{"formula": "trigonal Cd3 S2 Se1", "sg": "P3m1", "case": "neutral V(S) center (site 1 of 2), simulation box of 54 atoms", "xc": "PBE0@PBE", "theoretical max. energy gap near EF [eV]": 2.700, "theoretical energy separation between the highest filled and lowest empty states [eV]": 2.700}
{"formula": "cubic Mn1 S2", "sg": "Pa-3", "xc": "GGA-PBE", "electron spin polarization in an energy window around EF [%]": -94.71, "largest single-site spin moment (m_max) [μB]": 1.101, "experiment": "Mn1 S2 (pyrite, Pa-3): ordered moment = 5 μB (for Mn)"}
{"formula": "rhombohedral Br1 Hg2 P1", "sg": "R3m", "xc": "PBE+D4", "softest optical mode frequency at q = 0 (negative if unstable) [cm^-1]": 15.54}
{"formula": "rhombohedral Cd2 F1 N1 (11-20) surface", "sg": "R-3m", "case": "film thickness 6.9 Å", "xc": "RPBE", "work function φ [eV]": 3.95}
{"formula": "Li3Cd", "sg": "Fm-3m", "xc": "GGA-PBE", "average DOS within approximately ±0.2 eV of the Fermi level [states/eV per atom]": 0.445, "average electron speed at the Fermi level [10⁵ m/s]": 7.858}
{"formula": "Ge1 Ni2 Si1", "case": "slab cut parallel to the (100) plane, ca. 9 Å thick, outermost germanium exchanged for titanium", "xc": "r²SCAN", "average DOS within approximately ±0.2 eV of the Fermi level [states/eV per atom]": 0.421}
{"formula": "zinc-blende MgSe", "sg": "F-43m", "xc": "r²SCAN", "length of lattice vector a [Å]": 5.939}
{"formula": "trigonal Bi3 Ge1 Sc1 Te7", "sg": "P3m1", "case": "neutral V(Te) center (site 4 of 7), supercell size: 36 atoms, reference: pure elements", "xc": "r2SCAN+rVV10", "remark": "doubtful", "formation energy [eV]": 1.56}
{"formula": "Sn3PtSe8", "sg": "C2/m", "case": "sheet, 2 layers", "xc": "PBE0@PBE", "theoretical Eg (direct) [eV]": 2.154}
{"formula": "Mg2Cd", "sg": "Cmcm", "case": "(001) surface, 5.0 Å film", "xc": "SevenNet-0 (machine-learned potential)", "surface formation energy [J m⁻²]": 0.51}
{"formula": "alpha-PbO", "sg": "P4/nmm", "case": "sheet, 1 layer", "xc": "DFT-LDA", "valence band maximum below the vacuum level [eV]": 4.96}
{"formula": "tetragonal Si2 Ta1 (001) surface", "sg": "I4/mmm", "case": "film thickness 8.2 Å", "xc": "GGA-PBEsol", "⟨dNN⟩ [Å]": 2.551, "geometric slab thickness excluding atomic radii [Å]": 6.343, "shortest interatomic distance d_min [Å]": 2.539}